At the RPBE on rescaled PBEsol geometries level, the (7 -1 1) surface of Co (space group Fm-3m) (unreconstructed, vicinal to (100)) (remark: not checked against measurements) shows an electron work function of 4.28 eV.